Simulation summary

[r2SCAN+rVV10] clean copper (111) surface, reaction Ru(tmm)(CO)3 → Ru(tmm)(CO)2* + CO* (Ru(tmm)(CO)3 = tricarbonyl(trimethylenemethane)ruthenium) at a full inhibitor layer of 1-hexene (bound by BuCHCH2 → C6H11* + ½ H2; 2.7 per nm²), less one molecule per cell,, 1.48 nm² cell (remark: an unconfirmed saddle; the inhibitors move aside, over an unknown barrier): Bader charge of the reacting Cu atom at the transition state = 0.12 e, Bader charge of the reacting Ru atom at the transition state = 0.74 e, Bader charge of the reacting C atom at the transition state = 0.70 e
[r2SCAN+rVV10] clean ruthenium (0001) surface, triisobutylaluminium adsorbed on a full inhibitor layer of aniline (bound by aniline → C6H6N* + ½ H2; 1.9 per nm²), 1.57 nm² cell: closest approach of the molecule's Al to any inhibitor N atom = 2.02 Å, vertical distance of the precursor's Al above the undisturbed layer's highest heavy atom = 1.7 Å, Bader charge of the adsorbate = 0.03 e
[transition-state theory on r2SCAN+rVV10] clean TiN(100) surface, tricarbonyl(trimethylenemethane)ruthenium adsorbed on a full inhibitor layer of benzaldehyde (bound by benzaldehyde → benzaldehyde*; 2.2 per nm²), less one molecule per cell,, 1.78 nm² cell, gas at 10 Pa (remark: not checked against measurements; with estimated vibrations): log10(equilibrium coverage) of the molecularly adsorbed species at 250 °C, as a fraction of sites and with reactions neglected = -5.1
[r2SCAN+rVV10] θ-phase TaN(0001) capped by one monolayer of NH in the next N positions, bis(ethylcyclopentadienyl)ruthenium adsorbed, 0.89 nm² cell (remark: a structure isn't fully relaxed; crowded by its periodic images): shift in the slab cell's dipole moment caused by adsorption (positive end towards vacuum counted as positive) = 0.00 e Å, adsorption-induced change in work function, ΔW = 0.02 eV, ΔZPE for adsorption = 0.01 eV, adsorption entropy from harmonic vibrational frequencies at 250 °C and 1 bar = -185 J/(mol K)
[transition-state theory on optB88-vdW//r2SCAN+rVV10] unpassivated a-HfO2 slab without adsorbates, reaction Hf(OtBu)4 → Hf(OtBu)3* + OtBu* (Hf(OtBu)4 = tetrakis(tert-butoxo)hafnium), 1.19 nm² cell, gas at 10 Pa (remark: r2SCAN+rVV10 missed its lab check on sticking probabilities; crowded by its periodic images; one patch of a glass that a learned potential made): Arrhenius activation energy E_a with the adsorbed state as initial state, T = 250 °C = 0.44 eV, log10 of the surface reaction rate constant relative to the adsorbed state, k in s⁻¹, T = 250 °C = 8.3, log10 k_r (reverse reaction, k_r in s⁻¹) at 250 °C = 7.1, log10(r_fwd / s⁻¹) per site at 250 °C, reverse reaction neglected = 4.0
[transition-state theory on HSE06-D3(BJ)//r2SCAN+rVV10] amorphous Al2O3 with 7.2 OH/nm², reaction MoCl5 → MoCl4* + Cl* at a full inhibitor layer of phenylphosphonic acid (bound by PhPO3H2 + OH* → PC6H6O3* + H2O; 3.6 per nm²), 1.11 nm² cell, gas at 10 Pa (remark: not checked against measurements; a higher saddle may lie on the way; an unconfirmed saddle; one patch of a glass that a learned potential made; the slab has a lower form; with estimated vibrations): log10 of the surface reaction rate constant relative to the adsorbed state, k in s⁻¹, T = 400 °C = -11.6
[r2SCAN+rVV10] dimerized Si(100)-(2×1) slab bearing one OH per dimer along one side of the row and one H per dimer along the other, reaction O-H* + MoCl5 → O-MoCl4* + HCl at a full inhibitor layer of (dimethylamino)trimethylsilane (bound by SiMe3(NMe2) + H* → SiC3H9* + C2H7N; 3.4 per nm²), less one molecule per cell,, 1.18 nm² cell (remark: not checked against measurements): E(adsorbed products) − E(separated reactants) = -0.91 eV, reaction energy to the fully separated products, referenced to the separated reactants = -0.63 eV
[transition-state theory on HSE06-D3(BJ)//r2SCAN+rVV10] amorphous SiO2 with 4.1 OH/nm², reaction O-H* + AlH3(NMe3) → O-AlH2(NMe3)* + H2 (AlH3(NMe3) = trihydrido(trimethylamine)aluminium) at a full inhibitor layer of (dimethylamino)trimethylsilane (bound by SiMe3(NMe2) + H* → SiC3H9* + C2H7N; 2.8 per nm²), less one molecule per cell,, 1.45 nm² cell, gas at 10 Pa (remark: not checked against measurements; one patch of a glass that a learned potential made; the slab has a lower form; with estimated vibrations): log10 of the surface reaction rate constant relative to the adsorbed state, k in s⁻¹, T = 250 °C = 3.3
[transition-state theory on rev-vdW-DF2//r2SCAN+rVV10 (no better than guessing on published processes)] clean (111) surface of iridium in comparison with amorphous SiO2 bearing 4.1 OH per square nanometer, initial uptake of bis(cyclopentadienyl)ruthenium with no inhibitor, precursor at 10 Pa (remark: this method missed its lab check on sticking probabilities; first steps on ideal surfaces, not a film's selectivity; one patch of a glass that a learned potential made; the slab has a lower form; this approach missed its lab check on selectivity; uptake on Ir(111) may be too high): log10 uptake rate on Ir(111) minus log10 uptake rate on SiO2 at 150 °C = 18.1, log10 uptake rate on Ir(111) minus log10 uptake rate on SiO2 at 250 °C = 14.6, log10 uptake rate on Ir(111) minus log10 uptake rate on SiO2 at 350 °C = 12.2
[r2SCAN+rVV10] clean tungsten (110) surface, triisobutylaluminium adsorbed on a full inhibitor layer of aniline (bound by aniline → C6H6N* + ½ H2; 2.7 per nm²), less one molecule per cell,, 1.48 nm² cell (remark: not checked against measurements): molecular adsorption energy (negative if bound) = -1.88 eV
[r2SCAN+rVV10] wurtzite CoO(0001) with 5.7 bridging OH per nm² (a model of cobalt's native oxide), carrying the product of Ru(dmbd)(CO)3 → Ru(dmbd)(CO)2* + CO, reaction Ru(dmbd)(CO)2* + H2 → Ru(dmbd)(CO)(H2)* + CO, 1.40 nm² cell (remark: other bonds change too): newly formed Ru-H bond length in the product = 1.81 Å
[r2SCAN+rVV10] amorphous WO3 with 4.1 OH/nm² (model of the native oxide on W), MoO2Cl2 adsorbed on a full inhibitor layer of butylphosphonic acid (bound by BuPO3H2 + OH* → PC4H10O3* + H2O; 1.4 per nm²), 1.46 nm² cell (remark: one patch of a glass that a learned potential made): closest Cl···H contact, Cl of the molecule to H of the surface = 1.99 Å, closest O···W contact, O of the molecule to W of the surface = 2.20 Å, closest Mo···O contact, Mo of the molecule to O of the surface = 2.03 Å, vertical distance of the precursor's Mo above the undisturbed layer's highest heavy atom = -1.6 Å, Bader charge of the adsorbate = -0.10 e
[transition-state theory on optB88-vdW//r2SCAN+rVV10] clean platinum (111) surface, reaction HfCl4 → HfCl3* + Cl* at a full inhibitor layer of butylphosphonic acid (bound by BuPO3H2 → PC4H10O3* + ½ H2; 4.8 per nm²), 1.67 nm² cell, gas at 10 Pa (remark: not checked against measurements; from a constrained structure, not a true saddle; the inhibitors move aside, over an unknown barrier; with estimated vibrations): log10 of the surface reaction rate constant relative to the adsorbed state, k in s⁻¹, T = 250 °C = -11.9
[transition-state theory on rev-vdW-DF2//r2SCAN+rVV10] (0001)-oriented wurtzite ZnO with a hydroxyl-terminated surface carrying 5.6 bridged OH groups/nm², reaction HfCp(NMe2)3 → Hf(C5H5)(NMe2)2* + NMe2* (HfCp(NMe2)3 = (cyclopentadienyl)tris(dimethylamido)hafnium), 1.08 nm² cell, gas at 10 Pa (remark: this method missed its lab check on sticking probabilities; a lower, reacted state exists; includes a rearrangement of the surface; the adsorbed molecule has a nearly broken bond; the polar slab has an unscreened field; the product can fall back, so it assumes a further step that takes 1 s; the saddle may be that of another motion; with estimated vibrations): log10 of net reaction events per site per second at 150 °C, disregarding competing reactions = 1.5, log10 of net reaction events per site per second at 250 °C, disregarding competing reactions = -0.9, log10 of net reaction events per site per second at 350 °C, disregarding competing reactions = -3.9, log10 of net reaction events per site per second at 450 °C, disregarding competing reactions = -6.0
[transition-state theory on rev-vdW-DF2//r2SCAN+rVV10] clean molybdenum (110) surface, reaction Ta(NtBu)(NMe2)3 → Ta(NtBu)(NMe2)2* + NMe2* (Ta(NtBu)(NMe2)3 = (tert-butylimido)tris(dimethylamido)tantalum) at a full inhibitor layer of aniline (bound by aniline → C6H6N* + ½ H2; 2.6 per nm²), less one molecule per cell,, 1.54 nm² cell, gas at 10 Pa (remark: not checked against measurements; from a constrained structure, not a true saddle; its electronic state is in doubt; with estimated vibrations): Arrhenius activation energy E_a with the adsorbed state as initial state, T = 250 °C = 0.45 eV, log10 of the surface reaction rate constant relative to the adsorbed state, k in s⁻¹, T = 250 °C = 5.4, log10(r_fwd / s⁻¹) per site at 250 °C, reverse reaction neglected = -2.3
[transition-state theory on rev-vdW-DF2//r2SCAN+rVV10] Si0.5Ge0.5(100)-(2×1):H (1 H per dimer atom), reaction Ge-H* + Si3H8 → Ge-SiH(SiH3)2* + H2, 1.22 nm² cell, gas at 10 Pa (remark: this method missed its lab check on sticking probabilities; one random arrangement of the alloy): Arrhenius activation energy E_a with the adsorbed state as initial state, T = 250 °C = 1.63 eV, log10 of the surface reaction rate constant relative to the adsorbed state, k in s⁻¹, T = 250 °C = -3.0, log10 k_r (reverse reaction, k_r in s⁻¹) at 250 °C = -8.4, log10 γ (γ = reaction probability per collision) at 250 °C = -16.7
[transition-state theory on optB88-vdW//r2SCAN+rVV10] amorphous RuO2 film on Ru(0001) bearing 3.8 OH/nm² (model of the native oxide on Ru), reaction [C5H5N]* + Ru(tmm)(CO)3 → [C5H5N]Ru(tmm)(CO)2* + CO (Ru(tmm)(CO)3 = tricarbonyl(trimethylenemethane)ruthenium) at a full inhibitor layer of pyridine (bound by pyridine → pyridine*; 1.9 per nm²), less one molecule per cell,, 1.57 nm² cell, gas at 10 Pa (remark: not checked against measurements; a product has no bond to the surface, and might desorb; from a constrained structure, not a true saddle; its electronic state is in doubt; one patch of a glass that a learned potential made; other bonds change too; with estimated vibrations): log10 of net reaction events per site per second at 150 °C, disregarding competing reactions = -19.7, log10 of net reaction events per site per second at 250 °C, disregarding competing reactions = -15.9, log10 of net reaction events per site per second at 350 °C, disregarding competing reactions = -13.5
[r2SCAN+rVV10] clean cobalt (0001) surface, full inhibitor layer of trimethoxy(propyl)silane (bound by Si(nPr)(OMe)3 → SiC6H15O3* + ½ H2), 1.47 nm² cell, 1.4 molecules per nm² (remark: a molecule has in effect broken): mean Si-Co bond length to the surface = 2.49 Å, mean C-Co bond length to the surface = 2.08 Å, mean O-Co bond length to the surface = 2.17 Å, mean Q_Bader of a molecule's largest adsorbed fragment = -0.60 e, Δμ_z of the cell relative to the uninhibited surface, with z along the outward normal and positive meaning positive end outward = 1.53 e Å
[r2SCAN+rVV10] a-MoO3 surface (4.1 OH nm⁻²) representing the native oxide of molybdenum, reaction Ru(tmm)(CO)3 → Ru(tmm)(CO)2* + CO (Ru(tmm)(CO)3 = tricarbonyl(trimethylenemethane)ruthenium) at a full inhibitor layer of butanethiol (bound by BuSH + OH* → C4H9S* + H2O; 4.1 per nm²), less one molecule per cell,, 1.46 nm² cell (remark: not checked against measurements; one patch of a glass that a learned potential made): E(adsorbed products) − E(separated reactants) = 1.10 eV, reaction energy to the fully separated products, referenced to the separated reactants = 1.27 eV